| formula | symmetry | case | functional | remark | result |
|---|---|---|---|---|---|
| ordered TiS$_{0.75}$Se$_{0.75}$Te$_{0.5}$ | Pm, no. 6 | - | LDA | doubtful | density of states within about 0.4 eV of the Fermi level 0.638 states/eV per atom |
| In2SeS | P-6m2 | - | PBE+D3(BJ) | - | lattice constant a 3.945 Å; lattice constant c 16.42 Å; density 5.114 g/cm³; mean distance to the nearest neighbour 2.592 Å; shortest distance from In to its first shell of neighbours 2.548 Å; longest distance from In to its first shell of neighbours 2.791 Å |
| barium titanium tantalum oxide (Ba$_2$TiTaO$_6$) | P4/mmm, no. 123 | +3.38% shear deformation between [100] and [001] | PW91 | - | density of states within about 0.2 eV of the Fermi level 0.230 states/eV per atom; energy relative to the unstrained cell 4.900 meV/atom; shear stress 3.432 GPa |
| vanadium tungsten oxide (VWO$_4$) | I$\bar{4}$m2, no. 119 | - | PET-MAD-S 1.6 (machine-learned potential) | - | elastic constant C11 566.7 GPa; elastic constant C12 157.6 GPa; elastic constant C13 43.39 GPa; elastic constant C33 309.9 GPa; elastic constant C44 -22.93 GPa |
| RhPt2Pd2Au3 | P2/m | -1% biaxial strain in the (001) plane | PBE | - | lattice constant a 4.889 Å; lattice constant b 2.800 Å; lattice constant c 9.494 Å; density 16.83 g/cm³; mean distance to the nearest neighbour 2.782 Å; shortest distance from Au to its first shell of neighbours 2.800 Å |
| CoNiCu | C2 | -4.5% biaxial strain in the (010) plane | EAM (force field) | - | energy relative to the unstrained cell 47.37 meV/atom; mean in-plane stress, positive in tension -15.04 GPa |
| BAlAsSb | P3m1 | - | PBEsol | - | energy of formation 0.37 eV/atom |
| zirconium beryllium silicide (ZrBeSi) | P6$_3$/mmc, no. 194 | - | WC | - | volume 14.3 Å³/atom |
| tantalum ruthenium sulfide (TaRuS$_4$) | P2$_1$/c, no. 14 | at 5 GPa | r2SCAN | - | lattice constant a 5.883 Å; lattice constant b 5.744 Å; lattice constant c 5.796 Å; density 6.957 g/cm³; mean distance to the nearest neighbour 2.358 Å; shortest distance from Ta to its first shell of neighbours 2.413 Å |
| scandium titanium oxide (Sc$_2$Ti$_2$O$_7$) | C2/m, no. 12 | +1.5% equibiaxial strain in (010) | rigid-ion Morse (force field) | - | energy relative to the unstrained cell 3.462 meV/atom; mean in-plane stress, positive in tension 2.787 GPa |
| HfVMn | Imma | -2% uniaxial strain along [001] | WC | - | volume 14.6 Å³/atom |
| hafnium titanium niobium nitride (Hf$_2$TiNb$_4$N$_7$) | Imm2, no. 44 | - | WC | - | density of states within about 0.4 eV of the Fermi level 0.417 states/eV per atom |
| Chevrel-phase LiMo$_6$Se$_8$ | R$\bar{3}$, no. 148 | -3% equibiaxial strain in (0001) | PBEsol | - | lattice constant a 9.223 Å; lattice constant c 11.57 Å; density 7.097 g/cm³; mean distance to the nearest neighbour 2.528 Å; shortest distance from Se to its first shell of neighbours 2.516 Å; longest distance from Se to its first shell of neighbours 2.632 Å |
| tantalum niobium carbide (Ta$_6$NbC$_7$) | Immm, no. 71 | +2% equibiaxial strain in (010) | PET-OMat-S (machine-learned potential) | - | energy relative to the unstrained cell 18.71 meV/atom; mean in-plane stress, positive in tension 12.67 GPa |
| PtPdGeSi | Pmn2$_1$, no. 31 | +1% uniaxial strain parallel to [001] | SevenNet-0 (machine-learned potential) | - | energy relative to the unstrained cell 0.235 meV/atom; uniaxial stress, positive in tension 0.510 GPa |
| ScBi2FeO6 | R3 | -1.5% uniaxial strain along [0001] | SCAN | not the ground state | net moment 0.50 μB/atom |
| HfMoN2 | P-6m2 | - | PBEsol | - | energy of formation -1.08 eV/atom |
| lithium hafnium oxide (Li$_6$Hf$_2$O$_7$) | C2/c, no. 15 | -3% equibiaxial strain in (001) | PBE | - | volume 10.0 Å³/atom |
| Al$_2$B$_3$N$_5$ | C2, no. 5 | -3% equibiaxial strain in (001) | PBE+D3(BJ) | - | calculated smallest direct gap 3.738 eV |
| Nb$_3$VC$_3$Si | P3m1, no. 156 | -1% uniaxial strain parallel to [1$\bar{1}$00] | r2SCAN | - | lattice constant a 3.113 Å; lattice constant c 22.63 Å; density 6.845 g/cm³; mean distance to the nearest neighbour 2.215 Å; shortest distance from C to its first shell of neighbours 2.040 Å; longest distance from C to its first shell of neighbours 2.250 Å |
| PdAuSn$_8$ intermetallic | C222, no. 21 | +1.5% equibiaxial strain in (001) | PBE | - | lattice constant a 6.675 Å; lattice constant b 11.87 Å; lattice constant c 6.523 Å; density 8.050 g/cm³; mean distance to the nearest neighbour 2.847 Å; shortest distance from Au to its first shell of neighbours 2.913 Å |
| Ni$_3$SO$_6$ | R3, no. 146 | - | rev-vdW-DF2+U | not the ground state | net moment 0.60 μB/atom |
| TiNb$_3$Ru$_4$ intermetallic | P4/mmm, no. 123 | -2.4% equibiaxial strain in (001) | PBE | - | calculated band gap 0.00 eV |
| ordered Hf$_{0.5}$Zr$_{0.5}$NbN$_2$ | Pmm2, no. 25 | - | MACE-MPA-0 (machine-learned potential) | without LO-TO splitting | top optical phonon 637 cm-1 |